We ran binary-encounter-Bethe (BEB) theory on Hartree-Fock orbitals with an ωB97M-V threshold on gaseous ZrCl3(OCH2CF3) (name: trichloro(2,2,2-trifluoroethoxo)zirconium) (remark: not checked against measurements; Hartree-Fock's electronic state may differ from DFT's) and found that its total electron-impact ionization cross section Q_ion(100 eV) is 19.0 Å², its total electron-impact ionization cross section Q_ion(200 eV) is 16.0 Å², its total electron-impact ionization cross section Q_ion(500 eV) is 9.86 Å² and its total electron-impact ionization cross section Q_ion(1000 eV) is 6.10 Å².

We ran binary-encounter-Bethe (BEB) theory on Hartree-Fock orbitals with an ωB97M-V threshold on gaseous ZrMeCl3 (name: trichloro(methyl)zirconium) (remark: not checked against measurements; Hartree-Fock's electronic state may differ from DFT's) and found that its total electron-impact ionization cross section Q_ion(100 eV) is 15.0 Å², its total electron-impact ionization cross section Q_ion(200 eV) is 11.8 Å², its total electron-impact ionization cross section Q_ion(500 eV) is 6.84 Å² and its total electron-impact ionization cross section Q_ion(1000 eV) is 4.12 Å².

We ran binary-encounter-Bethe (BEB) theory on Hartree-Fock orbitals with an ωB97M-V threshold on gaseous Pb(OH)2 (name: dihydroxolead) (remark: not checked against measurements; too low, as an outer core shell is left out) and found that its total electron-impact ionization cross section Q_ion(100 eV) is 7.22 Å², its total electron-impact ionization cross section Q_ion(200 eV) is 5.89 Å², its total electron-impact ionization cross section Q_ion(500 eV) is 3.53 Å² and its total electron-impact ionization cross section Q_ion(1000 eV) is 2.16 Å².

When gaseous B2(OH)4 (name: tetrahydroxydiboron) is calculated with binary-encounter-Bethe (BEB) theory on Hartree-Fock orbitals with an ωB97M-V threshold (remark: not checked against measurements), the total electron-impact ionization cross section Q_ion(100 eV) is 9.77 Å², the total electron-impact ionization cross section Q_ion(200 eV) is 8.42 Å², the total electron-impact ionization cross section Q_ion(500 eV) is 5.28 Å² and the total electron-impact ionization cross section Q_ion(1000 eV) is 3.29 Å².

We ran binary-encounter-Bethe (BEB) theory on Hartree-Fock orbitals with an ωB97M-V threshold on gaseous (SiCl3)2O (name: hexachlorodisiloxane) (remark: not checked against measurements) and found that its total electron-impact ionization cross section Q_ion(100 eV) is 22.1 Å², its total electron-impact ionization cross section Q_ion(200 eV) is 17.4 Å², its total electron-impact ionization cross section Q_ion(500 eV) is 10.1 Å² and its total electron-impact ionization cross section Q_ion(1000 eV) is 6.11 Å².

We ran binary-encounter-Bethe (BEB) theory on Hartree-Fock orbitals with an ωB97M-V threshold on gaseous SnH3(CF3) (name: trihydrido(trifluoromethyl)tin) (remark: not checked against measurements) and found that its total electron-impact ionization cross section Q_ion(100 eV) is 8.56 Å², its total electron-impact ionization cross section Q_ion(200 eV) is 7.30 Å², its total electron-impact ionization cross section Q_ion(500 eV) is 4.58 Å² and its total electron-impact ionization cross section Q_ion(1000 eV) is 2.86 Å².

We ran binary-encounter-Bethe (BEB) theory on Hartree-Fock orbitals with an ωB97M-V threshold on gaseous Ta(tBu)F4 (name: (tert-butyl)tetrafluorotantalum) (remark: not checked against measurements; Hartree-Fock's electronic state may differ from DFT's) and found that its total electron-impact ionization cross section Q_ion(100 eV) is 16.5 Å², its total electron-impact ionization cross section Q_ion(200 eV) is 14.2 Å², its total electron-impact ionization cross section Q_ion(500 eV) is 8.97 Å² and its total electron-impact ionization cross section Q_ion(1000 eV) is 5.60 Å².

We ran binary-encounter-Bethe (BEB) theory on Hartree-Fock orbitals with an ωB97M-V threshold on gaseous SnH3(OH) (name: trihydrido(hydroxo)tin) (remark: not checked against measurements) and found that its total electron-impact ionization cross section Q_ion(100 eV) is 6.38 Å², its total electron-impact ionization cross section Q_ion(200 eV) is 5.00 Å², its total electron-impact ionization cross section Q_ion(500 eV) is 2.90 Å² and its total electron-impact ionization cross section Q_ion(1000 eV) is 1.75 Å².

We ran binary-encounter-Bethe (BEB) theory on Hartree-Fock orbitals with an ωB97M-V threshold on gaseous PFCl2 (name: dichlorofluorophosphine) (remark: not checked against measurements) and found that its total electron-impact ionization cross section Q_ion(100 eV) is 9.28 Å², its total electron-impact ionization cross section Q_ion(200 eV) is 7.45 Å², its total electron-impact ionization cross section Q_ion(500 eV) is 4.41 Å² and its total electron-impact ionization cross section Q_ion(1000 eV) is 2.69 Å².

We ran binary-encounter-Bethe (BEB) theory on Hartree-Fock orbitals with an ωB97M-V threshold on gaseous GeH2Cl2 (name: dichlorogermane) (remark: not checked against measurements) and found that its total electron-impact ionization cross section Q_ion(100 eV) is 9.47 Å², its total electron-impact ionization cross section Q_ion(200 eV) is 7.22 Å², its total electron-impact ionization cross section Q_ion(500 eV) is 4.09 Å² and its total electron-impact ionization cross section Q_ion(1000 eV) is 2.44 Å².

We ran binary-encounter-Bethe (BEB) theory on Hartree-Fock orbitals with an ωB97M-V threshold on gaseous TaCl4(OEt) (name: tetrachloro(ethoxo)tantalum) (remark: not checked against measurements; Hartree-Fock's electronic state may differ from DFT's) and found that its total electron-impact ionization cross section Q_ion(100 eV) is 21.2 Å², its total electron-impact ionization cross section Q_ion(200 eV) is 16.9 Å², its total electron-impact ionization cross section Q_ion(500 eV) is 9.92 Å² and its total electron-impact ionization cross section Q_ion(1000 eV) is 6.02 Å².

When gaseous ZnEt(OH) (name: ethyl(hydroxo)zinc) is calculated with binary-encounter-Bethe (BEB) theory on Hartree-Fock orbitals with an ωB97M-V threshold (remark: not checked against measurements), the total electron-impact ionization cross section Q_ion(100 eV) is 9.87 Å², the total electron-impact ionization cross section Q_ion(200 eV) is 8.35 Å², the total electron-impact ionization cross section Q_ion(500 eV) is 5.30 Å² and the total electron-impact ionization cross section Q_ion(1000 eV) is 3.35 Å².

When gaseous CoHCl2 (name: dichlorohydridocobalt) is calculated with binary-encounter-Bethe (BEB) theory on Hartree-Fock orbitals with an ωB97M-V threshold (remark: not checked against measurements; Hartree-Fock's electronic state may differ from DFT's), the total electron-impact ionization cross section Q_ion(100 eV) is 9.06 Å², the total electron-impact ionization cross section Q_ion(200 eV) is 7.39 Å², the total electron-impact ionization cross section Q_ion(500 eV) is 4.52 Å² and the total electron-impact ionization cross section Q_ion(1000 eV) is 2.80 Å².

When gaseous GeCl3(OiPr) (name: trichloro(isopropoxy)germane) is calculated with binary-encounter-Bethe (BEB) theory on Hartree-Fock orbitals with an ωB97M-V threshold (remark: not checked against measurements), the total electron-impact ionization cross section Q_ion(100 eV) is 19.7 Å², the total electron-impact ionization cross section Q_ion(200 eV) is 15.7 Å², the total electron-impact ionization cross section Q_ion(500 eV) is 9.18 Å² and the total electron-impact ionization cross section Q_ion(1000 eV) is 5.55 Å².

We ran binary-encounter-Bethe (BEB) theory on Hartree-Fock orbitals with an ωB97M-V threshold on gaseous Al(iBu)Cl2 (name: dichloro(isobutyl)aluminium) (remark: not checked against measurements) and found that its total electron-impact ionization cross section Q_ion(100 eV) is 18.3 Å², its total electron-impact ionization cross section Q_ion(200 eV) is 14.3 Å², its total electron-impact ionization cross section Q_ion(500 eV) is 8.24 Å² and its total electron-impact ionization cross section Q_ion(1000 eV) is 4.96 Å².

We ran binary-encounter-Bethe (BEB) theory on Hartree-Fock orbitals with an ωB97M-V threshold on gaseous HfF4(SMe2) (name: (dimethyl sulfide)tetrafluorohafnium) (remark: not checked against measurements; Hartree-Fock's electronic state may differ from DFT's) and found that its total electron-impact ionization cross section Q_ion(100 eV) is 14.9 Å², its total electron-impact ionization cross section Q_ion(200 eV) is 12.9 Å², its total electron-impact ionization cross section Q_ion(500 eV) is 8.15 Å² and its total electron-impact ionization cross section Q_ion(1000 eV) is 5.10 Å².